We ran ωB97M-V without VV10//ωB97X-D3(BJ) on gaseous TaCl3(OiPr)2 (name: trichlorodiisopropoxotantalum) (remark: not checked against measurements) and found that its isotropic static electronic polarizability is 25.5 Å3. When a Si atom (bonded to 4 O at 1.59 to 1.80 Å; 2.7 Å from the defect's centre; 4.5 Å into the amorphous SiO2 from the interface) at an O vacancy (charge +2; 5.7 Å into the amorphous SiO2 from the interface) in a stack of orthorhombic Hf0.5Zr0.5O2(100) on amorphous SiO2 is calculated with HSE06 ΔSCF (remark: atoms' shifts narrowly missed their lab check; one small model of the interface; the alloy is an ordered stand-in; includes a wider rearrangement of the stack; the frozen core made Si's shifts 12% too large in test molecules), the XPS binding-energy shift of Si 2p from the same atom's defect-free value is 1.31 eV. We ran r2SCAN ΔSCF on r2SCAN+rVV10 geometries on an N atom (bonded to 3 H, and to Si of the surface; donating 2 H bonds to Cl) of intact adsorbed NH3 on Si0.5Ge0.5(100)-(2×1), with one Cl on each dimer atom (coverage 0.82 per nm²) (remark: one random arrangement of the alloy) and found that its N 1s binding energy (referenced to the vacuum level of the adsorbate-free surface, calibrated to one measured line) is 405.64 eV. When the Si_C substitutional defect near the nitrided SiO$_2$/4H-SiC(11-20) interface (6.8 Å into the 4H-SiC from interface 2, at a site bonded to 4 Si) is calculated with HSE06 (remark: one site in one model; one charge is only metastable; this method missed its lab check), the trap energy E$_T$ − E$_V$ for the +2/+1 transition, with E$_V$ of 4H-SiC is -0.12 eV, the E$_{CBM}$ − ε(+2/+1) in 4H-SiC is 3.26 eV, the (+2/+1) charge transition level above the VBM of amorphous SiO$_2$ is 2.47 eV and the trap depth below the conduction band of amorphous SiO$_2$, +2/+1 transition is 5.00 eV. When one Kr atom in amorphous-phase TiSi$_2$O$_6$ (at one cell's lowest site, centred 2.73 Å from the nearest atom of the undisturbed glass, closest contact Kr to O 2.98 Å) is calculated with r2SCAN on r2SCAN+rVV10 geometries (remark: not checked against measurements; a learned potential made the glass; bonds of the glass change; counted from a lower form of the glass), the ΔE$_{sol}$ (free gas → dissolved state, negative if exothermic) is 0.43 eV. When an excess Ir atom dissolved in porous OSG (SiCOH) at two methyl groups per three Si (charge +1, mean over cells) is calculated with PBEsol on r2SCAN geometries (remark: not checked against measurements; the glass is a bond-switching model; a lower path may be missing; a saddle is unconfirmed), the E$_m$ for migration 10 Å away from the lowest-energy site is 3.40 eV. When SiH$_3$Cl* dissociation to SiH$_3$* + Cl* over Si-precovered, Si-terminated tetragonal WSi$_2$(112) (14.5 adatoms/nm²) (1.24 nm² cell) is calculated with optB88-vdW//rev-vdW-DF2 (remark: the same calculation in rev-vdW-DF2 missed its lab check on clean surfaces' barriers; the surface itself rearranges; the search may have missed a lower arrangement of the layer), the reverse barrier height, E$_b$,rev, from products at infinite separation on the surface is 2.28 eV. We ran ωB97M-V//ωB97X-D3(BJ) on the reaction of GeCl$_3$NH$_2$ with NH$_3$ to form GeCl$_2$(NH$_2$)$_2$ and HCl in the gas phase and found that its Eckart tunnelling factor κ at 100 °C for the highest TS is 1, its Eckart tunnelling factor κ at 200 °C for the highest TS is 1, its Eckart tunnelling factor κ at 300 °C for the highest TS is 1 and its Eckart tunnelling factor κ at 400 °C for the highest TS is 1. When the dissociation Si$_3$H$_8$* → SiH$_3$SiH$_2$SiH$_2$* + H* on the mixed Ru/Si-terminated RuSi(110) surface (CsCl structure) precovered with 3.1 PF$_3$ per nm² (0.97 nm² cell) is calculated with harmonic transition-state theory on r2SCAN+rVV10//rev-vdW-DF2 (remark: the same calculation in rev-vdW-DF2 missed its lab check on clean surfaces' barriers), the log10 of the reactive sticking coefficient at 300 °C, neglecting site blocking by the layer is 0.0. We ran RPBE at r2SCAN's lattice on Al on Ge's site next to N on O's site in rutile GeO2 (P42/mnm) (charge +4, C1 symmetry, local vibrational mode: the 2nd highest of 4 found about its light atoms, an asymmetric O-N-O stretch) (remark: its lab check passed, but had no case like this; the defect has a further local mode, which wasn't calculated; further local modes may be missing) and found that its harmonic vibrational frequency is 1127 cm^-1. We ran transition-state theory with Eckart tunneling on PW6B95-D3(BJ)//ωB97X-D3(BJ) on the gas-phase ligand exchange Sc(acac)3 + BH3 → ScH(acac)2 + BH2OC(CH3)(CHC(CH3)(O)) (acac: acetylacetonate) (remark: not checked against measurements) and found that its decadic logarithm of the reaction rate constant in cm³ per molecule per second at 100 °C in the high-pressure limit is -27.4, its decadic logarithm of the reaction rate constant in cm³ per molecule per second at 200 °C in the high-pressure limit is -24.6, its decadic logarithm of the reaction rate constant in cm³ per molecule per second at 300 °C in the high-pressure limit is -22.8 and its decadic logarithm of the reaction rate constant in cm³ per molecule per second at 400 °C in the high-pressure limit is -21.4. We ran ωB97M-V/SMD//B3LYP-D4 on hydrolysis of the Zr–O bond in the ZrO$_2$ cluster model Zr(OH)$_3$-OZr(OH)$_3$ by H2O in aqueous solution (4 further explicit waters, in pure water, hydrolysis) (remark: this method missed its lab check; includes the metal's uptake of water; the metal may hold too few waters; forms with a further bridge, which can be much lower, were left out) and found that its E$_{elec}$(RC) rel. to isolated reactants is -163.0 kJ/mol, its ΔE$_{elec}$(TS, Zr–O cleavage) vs. separated reactants is -108.1 kJ/mol and its electronic energy of the post-reactive complex measured from the reactants at infinite separation is -132.4 kJ/mol. When Ag on Al's site in α-Al2O3 (R-3c) (charge 0, spin 1, about C3 symmetry, nucleus: O with 3 Al at 1.82 to 1.95 Å and 1 Ag at 2.04 Å, 2.04 Å from the atom with the most spin, mean of 3 alike) is calculated with HSE06, the ¹⁷O A-tensor eigenvalue of smallest magnitude is -13.6 MHz, the principal component of A(¹⁷O) with the second-largest magnitude is -13.7 MHz, the largest-magnitude principal value of the ¹⁷O hyperfine tensor is -62.1 MHz and the core-polarization contribution to the ¹⁷O isotropic hyperfine coupling constant is 12.9 MHz. When Ho-substituted Pbca HfO$_2$ (antipolar orthorhombic), Ho/(all cations) = 18.8%, compensating O vacancy site fraction = 4.69% (stress-free, one quasi-random Hf26Ho6O61 cell) is calculated with r2SCAN+rVV10 (remark: not checked against measurements; the polar phase is strongly distorted; a more distorted form of the stress-free antipolar phase is lower), the total energy difference with respect to the polar Pca2_1 polymorph is 1.3 meV per formula unit. We ran r2SCAN on r2SCAN+rVV10 geometries on an O atom (in C5HF6O2; bonded to C, and to Mg of the surface; accepting an H bond from O; one of 2 alike) of reacted hexafluoroacetylacetone (enol) (split into C5HF6O2 (on Mg) and H (on O)) on bare MgO(100) surface (coverage 0.71 per nm²) (remark: other products may be lower) and found that its Bader atomic charge q(O) in the electronic ground state is -1.23 e. We ran r2SCAN+rVV10 on the reaction Al-O-H* + InMe3 → Al-O-InMe2* + CH4 (next cycle's ligand exchange; following O-H* + AlMe3 → O-AlMe2* + CH4 and then O-AlMe2* + H2O → O-AlMe(OH)* + CH4 and then O-AlMe(OH)* + H2O → O-Al(OH)2* + CH4; the grafted Al is bonded to one O and one OH of the surface) on α-cristobalite SiO$_2$(101) with a single-silanol surface concentration of 4.9 × 10¹⁴ cm⁻² (1.63 nm² cell) (remark: the reference surface relaxed to a lower form; the starting fragment isn't quite the equation's) and found that its saddle-point distance R(H···C) of the bond formed in the reaction is 1.47 Å, its saddle-point distance R(In···O) of the bond formed in the reaction is 2.30 Å, its saddle-point distance R(O···H) of the bond broken in the reaction is 1.19 Å, its saddle-point distance R(In···C) of the bond broken in the reaction is 2.37 Å and its lower bound on the imaginary barrier frequency ω‡ is 917 cm^-1.